According to PET-OMat-S (machine-learned potential), neutral platinum on the scandium site (PtSc) in Ga5PtSc3 (space group P-62m) (27-atom host supercell, chemical potentials taken from the elemental phases) has a formation energy of 1.68 eV. At the DFT-HSE06 level, the neutral tin vacancy (VSn) (site 3 of 3) in Sn4AgPt3Sr2 (space group P-4m2) (30-atom host supercell, chemical potentials taken from the elemental phases) (remark: doubtful: it includes the strain energy of another functional's geometry) shows a formation energy of 1.42 eV. At the rVV10 level, an ultrathin sheet of InSbSSe2 (space group P3m1) (layer count 1) (remark: doubtful) shows an electron affinity of 4.78 eV. According to HSEsol, the (100) surface of Mg2CuInS4 (space group I-42m) (8.4 Å film) has an ionization energy of 5.83 eV.